Computed values

| formula | system | method | remark | second-moment width √M2 of the full In, Ga and H ESR hyperfine envelope [mT] | standard deviation of the complete electron paramagnetic resonance line shape from hyperfine coupling to all indium, gallium and hydrogen nuclei but the single largest contributor [mT] | spin PR (fraction of the ~170-atom supercell) |
|---|---|---|---|---|---|---|
| a-InGaZnO4 (cooling rate 3 K/ps) | O vacancy holding one H (charge 0; as H on metal; the missing O was bonded to 2 In, 1 Ga and 1 Zn; nearest metals Zn at 1.9 Å, Ga at 1.9 Å, In at 2.0 Å, In at 2.4 Å and Zn at 3.2 Å) | HSE06 on r²SCAN geometries | not checked against measurements; a learned potential made the glass; it may ionize in a larger cell; this form is never the stable one in HSE06 | 175.8 | 51.9 | 0.048 |